BaTa6O16 [Amm2] by mBJ => theoretical mBJ band gap indirectness (E_dir − E_g) 0.62 eV